DFT results

PBEsol predicts that the (101) surface of TiTa2Ru3 (P4/mmm) (5.8 Å film) has a surface energy of 2.95 J/m². PBE gives the (11-20) ordered Ga0.6Al0.4As surface (R3m) (8.1 Å film) a surface energy of 0.61 J/m². PBEsol gives the (0001) hcp Co surface (P6_3/mmc) (13.9 Å film) a surface energy of 2.52 J/m². When Co (β (HCP), P63/mmc) is measured, the mean surface energy is 2.1 J/m². PBE predicts that the (110) surface of MgZrRuGa (F-43m) (6.8 Å film) (remark: doubtful: it includes the strain energy of another functional's geometry) has a surface energy of 1.44 J/m². PBE+D3(BJ) gives the (100) AlIn2As3 surface (Imm2) (6.3 Å film) (remark: doubtful: it includes the strain energy of another functional's geometry) a surface energy of 0.77 J/m². LDA gives the (11-20) surface of In2Ga3As4Sb (R3m) (4.2 Å film) (remark: doubtful: it includes the strain energy of another functional's geometry) a surface energy of 0.54 J/m². PBE predicts that the (110) zinc-blende ZnSe surface (6.1 Å film) has a surface energy of 0.34 J/m². Measurements on it find a surface energy of 0.6 J/m² ((110) face, fracture energy, fracture experiments). PBE gives the (10-10) PbAgY surface (P-62m) (6.5 Å film) a surface energy of 1.05 J/m². PBE gives the (001) GdNaO2 surface (I4_1/amd) (5.3 Å film) a surface energy of 0.66 J/m². WC predicts that the (110) surface of chalcopyrite CuGaSe2 (I-42d) (9.9 Å film) has a surface energy of 0.46 J/m². PBEsol gives the (0001) surface of hcp Sc (P63/mmc) (5.1 Å film) a surface energy of 1.30 J/m². AM05 predicts that the (10-10) surface of wurtzite AlSb (P63mc) (11.3 Å film) (remark: doubtful: it includes the strain energy of another functional's geometry) has a surface energy of 0.53 J/m². PET-OMat-S+D3(BJ) (machine-learned potential) gives the (100) MgNa4Te2Cl2 surface (I4/mmm) (8.8 Å film) a surface energy of 0.32 J/m². PET-OMAD-S (machine-learned potential) predicts that the (10-10) Sn2CuAu surface (P-3m1) (11.0 Å film) has a surface energy of 0.76 J/m². WC predicts that the (110) surface of SnP (I4mm) (5.4 Å film) (remark: doubtful: it includes the strain energy of another functional's geometry) has a surface energy of 0.47 J/m². PBEsol predicts that the (11-20) ordered CdSe0.5Te0.5 surface (P3m1) (6.7 Å film) has a surface energy of 0.26 J/m². r2SCAN predicts that the (001) surface of Cd (I4/mmm) (7.2 Å film) has a surface energy of 0.87 J/m². When Cd (phase not stated) is measured, the mean surface energy is 0.675 J/m² (563 to 573 K). EAM (force field) gives the (001) body-centered cubic Au surface (11.6 Å film) a surface energy of 0.71 J/m². Experimentally, Au (fcc, Fm-3m) has a mean surface energy of 1.4 J/m². PBEsol predicts that the (010) FeB-type TiSi surface (7.2 Å film) has a surface energy of 2.19 J/m². PBE predicts that the (100) surface of ZrO2 (Pca21) (5.2 Å film) (remark: doubtful: it includes the strain energy of another functional's geometry) has a surface energy of 0.99 J/m². In the lab, ZrO2 (monoclinic, P21/c) shows a mean surface energy of 3.4 J/m² (surface enthalpy, anhydrous surface, averaged over facets, calorimetry on nanoparticles). PBEsol gives the (110) NbTiGe4 surface (F222) (4.3 Å film) a surface energy of 1.32 J/m². r2SCAN gives the (11-20) Al2O3 surface (R-3) (4.8 Å film) a surface energy of 1.66 J/m². When Al2O3 (phase not stated) is measured, the mean surface energy is 0.905 J/m² (face). CHGNet 0.3.0 (machine-learned potential) gives the (010) ordered Sn0.5Si0.5O2 surface (Cmmm) (6.4 Å film) a surface energy of 0.86 J/m². PBEsol predicts that the (001) LaNaO2 surface (I4_1/amd) (11.4 Å film) has a surface energy of 0.50 J/m². PBE+D3 gives the (001) surface of rock-salt RbF (Fm-3m) (17.2 Å film) (remark: doubtful: it includes the strain energy of another functional's geometry) a surface energy of 0.27 J/m². rSCAN predicts that the (001) FeSi-type SnRh surface (7.6 Å film) (remark: doubtful: it includes the strain energy of another functional's geometry) has a surface energy of 1.00 J/m². optB86b-vdW gives the (10-10) surface of wurtzite GaN (P63mc) (8.3 Å film) (remark: doubtful: it includes the strain energy of another functional's geometry) a surface energy of 1.92 J/m². PBEsol gives the (11-20) AuPt surface (P-6m2) (4.2 Å film) a surface energy of 1.81 J/m². PBE gives the (010) surface of WIrO4 (Cmmm) (13.5 Å film) a surface energy of 0.79 J/m². PBE gives the (100) face of VO2(R) (6.9 Å film) (remark: doubtful: it includes the strain energy of another functional's geometry) a surface energy of 0.67 J/m². PBE predicts that the (11-20) CoRh surface (P-6m2) (6.6 Å film) has a surface energy of 2.33 J/m². SevenNet-0 (machine-learned potential) gives the (100) monoclinic NbAlO4 surface (5.8 Å film) a surface energy of 0.61 J/m².